Simulation summary

PET-MAD-S 1.6 (machine-learned potential) gives hexagonal Al2Pt3Sc(10-10) surface (#194) (slab thickness = 3.7 Å) a surface energy of 1.97 J/m².
PBEsol predicts that Ir_Co in monoclinic Bi2CoHf4 (#15) (sublattice concentration 1/4) has a substitution energy of -0.91 eV.
r2SCAN gives the (11-20) surface of YPd2ZnGa2 (P-3m1) (4.3 Å film) a surface energy of 1.27 J/m².
r2SCAN predicts that rhombohedral Ga2CuPt4La(11-20) surface (#166) (slab thickness = 4.2 Å) has a work function of 4.56 eV.
PBEsol predicts that a neutral Bi-on-Sn antisite in Fe2SnBiO6 (R3) (40-atom cell) (remark: not the ground state) has a density of states within about 0.4 eV of the Fermi level of 0.526 states/eV per atom, a spin polarisation near the Fermi level of -79.72 %, a net spin moment of the cell of 36.9 μB and a largest spin moment on one atom of 3.701 μB.
r2SCAN gives tetragonal Zn2Pt3V(110) surface (#123) (slab thickness = 7.8 Å) a density of states within about 0.2 eV of the Fermi level of 0.699 states/eV per atom.
SevenNet-l3i5 (machine-learned potential) gives neutral Va_O (site 1 of 6) in monoclinic HfSc6MgO12 (#5) (40-atom host supercell, chemical potentials taken from the elemental phases) a formation energy of 6.11 eV.
r2SCAN-L predicts that NbSe2IBr (P-1) (remark: doubtful: it includes the strain energy of another functional's geometry) has a formation energy of -0.84 eV per atom.
SevenNet-l3i5 (machine-learned potential) predicts that Ga_Zn (next to 4 S) in rhombohedral Zn2Mg2S3Se (#160) (sublattice concentration 1/8) has a substitution energy of 0.60 eV.
AM05 predicts that orthorhombic SnZnCa(001) surface (#62) (slab thickness = 15.9 Å) (remark: doubtful) has a work function of 1.86 eV.
PET-MAD-S 1.6 (machine-learned potential) gives tetragonal Ga2ZnIr3(110) surface (#123) (slab thickness = 8.5 Å) a surface energy of 1.88 J/m².
MEAM (force field) gives orthorhombic AlCo2 (#65) (remark: doubtful: it relaxed to a cell whose proportions differ from the given one's by over 8%; without LO-TO splitting) a highest zone-center phonon of 390 cm⁻¹.